{"compound": "SiOCH model surface of methylated a-SiO₂ (2.8 Si-CH₃/nm², 1.4 OH/nm²)", "system": "reaction O-H* + AlMe2(OiPr) → O-AlMe(OiPr)* + CH4 (AlMe2(OiPr) = isopropoxodimethylaluminium), cell footprint 1.45 nm², gas pressure set to 10 Pa", "method": "transition-state theory on optB88-vdW//r2SCAN+rVV10", "remark": "r2SCAN+rVV10 missed its lab check on sticking probabilities; one patch of a glass that a learned potential made; the slab may have a lower form; with estimated vibrations", "log10 of the forward rate constant from the adsorbed state (s⁻¹) at 250 °C": 8.0}